First-principles data

## tetragonal GaO₆TaTi [P4₂nm]
HSE06 results
magnetization M: 0.00 μB per atom

## BaCdTe2 [Pnma]
r²SCAN+rVV10 results
magnetization M: 0.00 μB per atom